{"formula": "In4Al3As2Bi5", "sg": "R3m", "case": "on the lattice of In4Al3As2Sb5", "xc": "OFR2", "computed band gap [eV]": 0.0}
{"formula": "β-ZnMoO4", "case": "under biaxial strain of -4.5% in the (100) plane", "experiment": "unstrained ZnMoO4 (wolframite, P2/c): band gap = 3.22 eV", "xc": "HSE06", "computed band gap [eV]": 3.7}
{"formula": "Si5GeSn4", "sg": "I-4m2", "case": "at 4 GPa", "xc": "PBEsol+D3(BJ)", "remark": "doubtful: the gap is so narrow that the bands may be crossed or inverted", "computed band gap [eV]": 0.1}
{"formula": "C1 Nb1", "sg": "#38", "experiment": "C1 Nb1 (phase not stated): band gap = 0 eV (a metal, no gap)", "xc": "rev-vdW-DF2", "computed band gap [eV]": 0.0}
{"formula": "Ca4TaNbAs6", "sg": "C2", "xc": "r2SCAN", "computed band gap [eV]": 0.0}
{"formula": "Ca3 F3 P1", "sg": "#11", "xc": "r2SCAN+D3(BJ)-ATM", "computed band gap [eV]": 1.2}
{"formula": "Au1 Ba1 Sn1", "sg": "#194", "xc": "WC", "remark": "doubtful: it relaxed to a cell whose proportions differ from the given one's by over 8%", "computed band gap [eV]": 0.0}
{"formula": "Pt2CuAs", "sg": "Fm-3m", "xc": "HSE06", "computed band gap [eV]": 0.0}
{"formula": "K1 La1 S1 Se1", "sg": "#160", "xc": "SCAN0", "computed band gap [eV]": 4.1}
{"formula": "S6 Se1 Te1 W4", "sg": "#8", "xc": "r2SCAN+rVV10", "computed band gap [eV]": 1.2}
{"formula": "As4 O1 S3", "sg": "#1", "case": "under biaxial strain of +3% in the (001) plane, other dimensions fixed", "xc": "LDA", "computed band gap [eV]": 0.0}
{"formula": "γ-Ni2SiO4", "case": "under biaxial strain of -0.8% in the (110) plane", "xc": "TASK", "computed band gap [eV]": 2.2}
{"formula": "LaZnPO", "sg": "R-3m", "case": "-3% uniaxial strain along [11-20]", "experiment": "unstrained LaZnPO (P4/nmm): band gap = 1.5 eV (approximate)", "xc": "PBEsol", "computed band gap [eV]": 1.0}
{"formula": "MgTlBiCl6", "sg": "P312", "xc": "r2SCAN", "computed band gap [eV]": 4.0}
{"formula": "Li1 N1 S1 Sr2", "sg": "#123", "xc": "CAM-B3LYP", "computed band gap [eV]": 4.1}
{"formula": "N1 Na1 O3", "sg": "#167", "case": "constrained to the AgNO3 lattice", "xc": "AM05", "computed band gap [eV]": 3.1}